Computed values

The reaction O-H* + MoCl5 → O-MoCl4* + HCl at a full inhibitor layer of pinacolborane (bound by HBpin + H* → BC6H12O2* + H2; 2.8 per nm²) on amorphous SiO₂ with 4.1 OH/nm² (1.45 nm² slab cell, gas phase at 10 Pa) was studied in transition-state theory on HSE06-D3(BJ)//r2SCAN+rVV10 (remark: not checked against measurements; one patch of a glass that a learned potential made; the reference layer relaxed to a lower form; the slab has a lower form; with estimated vibrations), where its log10 of the net rate per site in s⁻¹ at 250 °C, ignoring competing reactions equals -17.0, its log10 of the net rate per site in s⁻¹ at 400 °C, ignoring competing reactions equals -13.3 and its log10 of the net rate per site in s⁻¹ at 550 °C, ignoring competing reactions equals -11.0.